DD-PBE0 on HSE06 geometries predicts that Sr on Al's site in wurtzite AlN (P63mc) (charge +2, spin 3/2, about Cs symmetry, nucleus: N with 3 Al at 1.90 to 1.94 Å and 1 Sr at 2.30 Å, with the most spin, mean of 3 alike) (remark: the ground state is unsure) has an isotropic part of the nitrogen-14 hyperfine tensor of 7.79 MHz, a nitrogen-14 anisotropic hyperfine parameter (A∥ − a)/2 of 11.8 MHz, a ¹⁴N quadrupole coupling constant e²qQ/h of 5.03 MHz and a site spin magnetisation (Voronoi-cell integration) of 0.748 electrons.
r2SCAN on HSE06 geometries gives rhenium substituting for gallium in wurtzite GaN (No. 186) (charge +3, spin 1/2, about Cs symmetry, nucleus: N with 1 Re at 1.88 Å and 3 Ga at 2.08 to 2.09 Å, 1.88 Å from the atom with the most spin) (remark: in a test radical the isotropic part was over 25% off the all-electron value) an isotropic part of the nitrogen-14 hyperfine tensor of 1.93 MHz and a nitrogen-14 anisotropic hyperfine parameter (A∥ − a)/2 of 3.93 MHz.